Computed values

## InTaS2Se2 (space group Pm)
PBE0 results
calculated VBM–CBM gap: 1.23 eV

## Ti13Co8Al9 (space group R3m)
PBE results
largest local magnetic moment (spin contribution): 0.530 Bohr magnetons